Q: What does BEEF-vdW give for La2YIn3Te6 (space group C2/m) (remark: doubtful)?
A: The average electron effective mass is 0.84 m₀.

Q: What does r2SCAN+rVV10 give for a Co_Ag center in AgNiTe2 (space group R-3m, #166) (sublattice concentration 1/7)?
A: The substitutional energy is 0.99 eV.

Task: estimate the SevenNet-l3i5 (machine-learned potential) result for VHfTaC3 (space group I4mm, #107).
Answer: E_f -0.64 eV per atom

Task: estimate the HSEsol result for CaRh3Ge2 (space group P6/mmm).
Answer: C44 93.66 GPa, Poisson's ratio νH in the Hill approximation 0.270, polycrystalline longitudinal sound velocity 5.857 km/s, transverse wave speed cT in a polycrystalline solid 3.291 km/s and Debye characteristic temperature from elastic data 427.6 K